Computed values

With DFT-r2SCAN, we obtain for Fe on Ga's site with added H near the interface of Si3N4 on the polar faces of GaN (depth 3.2 Å in the GaN, Ga-polar (0001) face against Si3N4, interface 1) (remark: one site in one model; one charge is only metastable; its depth differs with its charge; not checked against measurements) a (0/-1) charge transition level above the VBM of GaN of 3.11 eV.

Calculations on HfO2/GaN(0001) interface with a nearby nitrogen vacancy (GaN (000-1) N-face against HfO2, interface 2, 0.9 Å into GaN, site bonded to 3 Ga + 1 Hf) with DFT-HSE06 (remark: one site in one model; the defect moves or rebonds away from this site; includes a wider rearrangement of the stack; this method missed its lab check) yield a (+3/-1) charge transition level above the VBM of GaN of 2.89 eV, a distance below the GaN CBM of the Fermi level at which charge states +3 and -1 have equal formation energy of 0.32 eV, an E(+3/-1) − EV, with EV of amorphous HfO2 of 3.57 eV and an energy from the +3/-1 transition level up to the amorphous HfO2 CBM of 1.98 eV.

Calculations on interstitial H near the interface of SiO2 on GaN(1-100) (4.6 Å into the amorphous SiO2 from interface 1, bonded to 1 O at charge +1, bonded to 1 Si at charge -1) with TASK (remark: one site in one model; one charge is only metastable; its depth differs with its charge; the same calculation in HSE06 missed its lab check) yield a (+1/0) charge transition level above the VBM of GaN of 3.64 eV.

Calculations on V_Al near the interface of coherently strained Al0.5Ga0.5N on GaN(0001) (1.0-Å depth in Al0.5Ga0.5N relative to interface 2, where Al0.5Ga0.5N meets the (000-1) N-face of GaN, 4 bonds to N) with TASK (remark: one site in one model; the defect moves or rebonds away from this site; not converged with the cell's size; the same calculation in HSE06 missed its lab check) yield a (+3/0) charge transition level above the VBM of GaN of 0.03 eV.

With DFT-HSE06, we obtain for an N vacancy near the interface of Al2SiO5 on GaN(0001) (0.8 Å into the GaN from interface 2, the N face, (000-1), of GaN against Al2SiO5) (remark: one site in one model; one charge is only metastable; includes a wider rearrangement of the stack; this method missed its lab check) a (+1/0) charge transition level above the VBM of GaN of 3.48 eV, a (+1/-1) charge transition level above the VBM of GaN of 3.41 eV and a (0/-1) charge transition level above the VBM of GaN of 3.33 eV.

With DFT-HSE06, we obtain for F on N's site with added H near the interface of Al2O3 on GaN(0001) (depth 0.4 Å in the GaN, Ga-polar (0001) face against Al2O3, interface 1) (remark: one site in one model; a metastable level; includes a wider rearrangement of the stack; this method missed its lab check) a (0/-1) charge transition level above the VBM of GaN of 2.57 eV.